Formula & Symmetry & System & Theory & Remark & e²qQ/h for ⁶⁹Ga [MHz] & Voronoi atomic spin population ρ [electrons] \\
\hline
wurtzite GaN & P63mc & interstitial Fe, charge +1, spin 3/2, about C3v symmetry, nucleus: Ga with 4 N at 1.94 to 1.95 Å, 3.83 Å from the atom with the most spin, mean of 3 alike & PBEsol on HSE06 geometries & - & -3.70 & 0.002 \\
InGaZnO4 & P2/m & vacancy of In, Ga and Zn ordered in rows, charge -2, spin 1/2, on the In site with 6 O at a mean 2.19 Å, about Cs symmetry, nucleus: Ga with 5 O at 1.87 to 2.17 Å, 4.8 Å from the atom with the most spin, mean of 2 alike & r²SCAN on HSE06 geometries & - & 8.13 & 0.000 \\
monoclinic Ga2O3 & - & C-vacancy pair (C_O–v_O), charge +1, spin 1/2, on the O site with 3 Ga at a mean 1.91 Å and the O site with 4 Ga at a mean 2.01 Å, about Cs symmetry, nucleus: Ga with 4 O at 1.88 to 2.17 Å and 1 C at 1.91 Å, 1.91 Å from the atom with the most spin, mean of 2 alike & r²SCAN on HSE06 geometries & this charge is never the stable one & -57.6 & -0.003 \\